DFT results

Ga₂Al₂As₃Sb (space group R3m), at the lattice parameters of Ga₂Al₂P₃Sb by evGW0@r²SCAN -> theoretical band gap 1.37 eV
Hf₂NbTe₆ (space group P3̄1m), 67% unlike-species pairs, P3̄1m ordering by rev-vdW-DF2 -> theoretical band gap 0.00 eV
ZnCu₇ (space group Fm3̄m) by HSE06 hybrid DFT -> theoretical band gap 0.00 eV
NbNi₂Zn₃ (space group P4/mmm) by HISS -> theoretical band gap 0.00 eV
Tl2FeFCl3 (space group Immm) by HISS (remark: not the ground state) -> theoretical band gap 3.30 eV
Ga2STe2 (space group C2/m), +1.2% shear strain between [001] and [010] by HSE06+D3(BJ) -> theoretical band gap 1.60 eV
Zr₄Pt₂NiPd (space group P1) by DFT (PBEsol) -> theoretical band gap 0.00 eV
Lu₂ZnNi₂ (space group Immm), under uniaxial strain of -4.5% in the [100] direction by HISS -> theoretical band gap 0.00 eV
CdSnS (space group P3m1), +2.4% biaxial (0001) strain at constant perpendicular cell length by HSE06 hybrid DFT -> theoretical band gap 0.00 eV
Pd₈Cu (space group I4/mmm) by HSE06 hybrid DFT -> theoretical band gap 0.00 eV
Ru4Si3Ge (space group R3), -2.4% uniaxial strain along [1-100] by r2SCAN meta-GGA -> theoretical band gap 0.15 eV
MnCu₃Zn₄ (space group P4/mmm), (100) biaxial strain, ε = +0.75% by DFT (PBEsol) -> theoretical band gap 0.00 eV
VMoNi₁₄ (space group Imm2) by r2SCAN meta-GGA -> theoretical band gap 0.00 eV
Al₂B₄As₃PSb₂ (space group Cm), under uniaxial strain of -3% in the [010] direction by TPSS (remark: doubtful: the gap is so narrow that the bands may be crossed or inverted) -> theoretical band gap 0.10 eV
KLaSn₂O₆ (space group I4̄2m), (001) biaxial strain, ε = -2% by HSE06@PBE -> theoretical band gap 3.67 eV
Ba₂TiOS₃ (space group Immm), at the lattice parameters of Ba₂HfOS₃ by HSEsol -> theoretical band gap 1.72 eV
Ti2Al3Pt3 (space group R-3m) by BEEF-vdW -> theoretical band gap 0.00 eV
La₄Bi₃Te (space group P2/c), +1% biaxial (100) strain at constant perpendicular cell length by HSE06 hybrid DFT -> theoretical band gap 0.00 eV
TaWS5 (space group C2/c), at 1.5 GPa by mBEEF -> theoretical band gap 0.00 eV
Li₂SiWO₆ (space group R3) by vdW-DF-C09 -> theoretical band gap 3.01 eV
Ti₂ZnN MAX phase, +2% biaxial (0001) strain at constant perpendicular cell length by BEEF-vdW -> theoretical band gap 0.00 eV
wurtzite lithium bromide (space group P6₃mc) by GW (G₀W₀@PBE) -> theoretical band gap 7.35 eV [observed: LiBr (rock salt, Fm-3m): band gap 7.6 eV (mostly low-temperature values)]
K₃TeO₃F₃ (space group R3), (0001) biaxial strain, ε = +1.5% by HSE06 hybrid DFT -> theoretical band gap 4.69 eV
Cr₂Ir (space group Cmcm) by r2SCAN meta-GGA -> theoretical band gap 0.00 eV
Ag₂CoSiTe₄ (space group I4̄2m), (001) biaxial strain, ε = +1.6% by DFT (PBEsol) -> theoretical band gap 0.00 eV
C₇H₅Br₂NO₂ (space group P1̄) by SG4 -> theoretical band gap 2.66 eV
CeNiAlSi3 (space group Cmcm) by MS1 -> theoretical band gap 0.00 eV
Sr₂AgPd₃Al₄ (space group P4̄m2) by LDA (VWN) -> theoretical band gap 0.00 eV
VIrCoNi (space group Pmmm) by DFT-LDA -> theoretical band gap 0.00 eV
beta-quartz silicon(IV) oxide, under uniaxial strain of -1.2% in the [0001] direction by LMBJ -> theoretical band gap 9.05 eV [observed: unstrained SiO2 (phase not stated): band gap 9.0 eV (indirect)]
SrCd₂Sn₂ (space group P2₁/m), at the lattice parameters of SrZn₂Sn₂ by HSE06 hybrid DFT -> theoretical band gap 0.00 eV
VMnCoGe (space group P4mm) by r2SCAN meta-GGA -> theoretical band gap 0.00 eV